Task: estimate the r²SCAN+D3(BJ) result for the neutral Snᵢ defect in 2H-SnS₂ [P-3m1] (supercell size: 27 atoms).
Answer: greatest distance moved by any host atom 0.440 angstrom

Task: estimate the DFT-r2SCAN result for the neutral Cuᵢ defect in MgC₂O₄ [P2₁/c] (supercell size: 28 atoms).
Answer: greatest distance moved by any host atom 0.281 angstrom

Q: What does r²SCAN+D3(BJ) give for a neutral O interstitial in Ga2AlTe3 [C2/m] (36-atom cell)?
A: The greatest distance moved by any host atom is 0.487 angstrom.

Q: What does DFT-r2SCAN give for the neutral Pᵢ defect in ordered Hf₀.₂₅Zr₀.₇₅P [P3m1] (supercell size: 32 atoms)?
A: The greatest distance moved by any host atom is 0.231 angstrom.

Q: What does DFT-r2SCAN give for a neutral B interstitial in W3MoRu12 [Pmm2] (32-atom cell)?
A: The greatest distance moved by any host atom is 0.100 angstrom.

Task: estimate the r²SCAN+rVV10 result for the neutral Wᵢ defect in NbW₃Se₅Te₃ [P3m1] (supercell size: 36 atoms).
Answer: greatest distance moved by any host atom 1.579 angstrom

Q: What does DFT-HSE06 give for the neutral V_O defect in CaTiO₃ [R-3] (supercell size: 40 atoms)?
A: The greatest distance moved by any host atom is 0.110 angstrom.

Q: What does DFT-r2SCAN give for the neutral Hᵢ defect in ScCu₃Ga₂ [P6₃/mmc] (supercell size: 36 atoms)?
A: The greatest distance moved by any host atom is 0.358 angstrom.